Simulation summary

According to DFT-LDA, trigonal HgAsP (P3m1) has a density of states within about 0.2 eV of the Fermi level of 0.164 states/eV per atom and a mean Fermi velocity of 6.424 10⁵ m/s.
At the r2SCAN meta-GGA level, a (001) film of MnNi₂ (about 11 Å thick ({100} on the underlying cubic axes), with Fe for the outermost Mn) shows a density of states within about 0.2 eV of the Fermi level of 0.621 states/eV per atom, a spin polarisation near the Fermi level of -63.35 % and a largest spin moment on one atom of 3.628 μB.
According to WC, the (11-20) rhombohedral AuSn₂Bi surface (R3m) (8.5 Å film) (remark: doubtful) has a density of states within about 0.2 eV of the Fermi level of 0.606 states/eV per atom.
At the HSE06 hybrid DFT level, the (101) tetragonal Rh₅Ni₄ surface (I4/mmm) (13.2 Å film) shows a density of states within about 0.2 eV of the Fermi level of 0.385 states/eV per atom, a spin polarisation near the Fermi level of -37.54 % and a largest spin moment on one atom of 1.255 μB.
According to r2SCAN meta-GGA, the (100) tetragonal NbAu₄ surface (I4/m) (9.6 Å film) has a density of states within about 0.2 eV of the Fermi level of 0.658 states/eV per atom.
At the r2SCAN+SOC level, the (110) surface of Nb5Mo4Cu (P4/mmm) (9.1 Å film) shows a density of states within about 0.2 eV of the Fermi level of 0.902 states/eV per atom.
At the HSE06 hybrid DFT level, the (110) tetragonal Ta₄W₅Mo surface (P4/mmm) (4.5 Å film) shows a density of states within about 0.2 eV of the Fermi level of 0.992 states/eV per atom.
At the GGA-PBEsol level, the (110) tetragonal MgLa₃Al₂ surface (P4/mmm) (10.6 Å film) shows a density of states within about 0.2 eV of the Fermi level of 1.000 states/eV per atom.
According to HSE03, monoclinic ScCoTiSi₂ (C2/m) has a density of states within about 0.2 eV of the Fermi level of 0.347 states/eV per atom.
According to HSE06 hybrid DFT, the (100) tetragonal V₈Ni surface (I4/mmm) (4.3 Å film) (remark: doubtful: the cells may be in different spin or electronic states, so their differences needn't come from the stated change) has a density of states within about 0.2 eV of the Fermi level of 0.522 states/eV per atom.
According to GGA-PBEsol, the (10-11) rhombohedral Ni₃Sn₂ surface (R-3m) (13.2 Å film) has a density of states within about 0.2 eV of the Fermi level of 0.695 states/eV per atom.
According to rVV10, a sheet of trigonal SnSiTe₃ (P-31m) (2 layers) has a density of states within about 0.2 eV of the Fermi level of 0.426 states/eV per atom.
At the HSE06 hybrid DFT level, the (10-10) surface of WCo (R-3m) (4.6 Å film) shows a density of states within about 0.2 eV of the Fermi level of 0.665 states/eV per atom, a spin polarisation near the Fermi level of 11.12 % and a largest spin moment on one atom of 1.970 μB.
According to rev-vdW-DF2, the (10-10) trigonal Pd₇Cu₄Ga surface (P-3m1) (7.3 Å film) (remark: doubtful) has a density of states within about 0.2 eV of the Fermi level of 0.582 states/eV per atom.
According to r2SCAN meta-GGA, the (10-10) hexagonal AgF surface (P6₃/mmc) (13.2 Å film) has a density of states within about 0.2 eV of the Fermi level of 0.083 states/eV per atom.
At the HSE06 hybrid DFT level, the (010) orthorhombic Sc₄HfN₅ surface (Immm) (6.7 Å film) shows a density of states within about 0.2 eV of the Fermi level of 0.145 states/eV per atom.
According to HSE06 hybrid DFT, the (11-20) hexagonal NiCu₃ surface (P-6m2) (7.5 Å film) (remark: doubtful: the cells may be in different spin or electronic states, so their differences needn't come from the stated change) has a density of states within about 0.2 eV of the Fermi level of 0.267 states/eV per atom, a spin polarisation near the Fermi level of -5.07 % and a largest spin moment on one atom of 1.044 μB.
At the r2SCAN meta-GGA level, the (010) monoclinic Y₂ScZr₃N₆ surface (C2/m) (4.9 Å film) shows a density of states within about 0.2 eV of the Fermi level of 0.422 states/eV per atom.
At the HSEsol level, the (110) tetragonal Ta₂AuAl surface (P4mm) (6.0 Å film) (remark: doubtful) shows a density of states within about 0.2 eV of the Fermi level of 0.488 states/eV per atom.
At the optB88-vdW level, orthorhombic SnSi₄C₃Ge₂ (Imm2) shows a density of states within about 0.2 eV of the Fermi level of 0.158 states/eV per atom.
According to HISS, the (10-10) hexagonal MnGe surface (P6/mmm) (11.6 Å film) has a density of states within about 0.2 eV of the Fermi level of 0.320 states/eV per atom, a spin polarisation near the Fermi level of -4.15 % and a largest spin moment on one atom of 4.025 μB.
At the optB86b-vdW level, the (101) tetragonal Ta₄IrCo surface (P4/mcc) (9.8 Å film) shows a density of states within about 0.2 eV of the Fermi level of 1.012 states/eV per atom.
At the AM05 level, the (100) monoclinic Rh₄CoNi₅ surface (C2/m) (19.1 Å film) shows a density of states within about 0.2 eV of the Fermi level of 1.731 states/eV per atom, a spin polarisation near the Fermi level of -19.62 % and a largest spin moment on one atom of 1.750 μB.
According to BEEF-vdW, rhombohedral RhCoPt₂ (R-3m) has a density of states within about 0.2 eV of the Fermi level of 1.405 states/eV per atom, a mean Fermi velocity of 3.361 10⁵ m/s, a spin polarisation near the Fermi level of -13.76 % and a largest spin moment on one atom of 1.892 μB.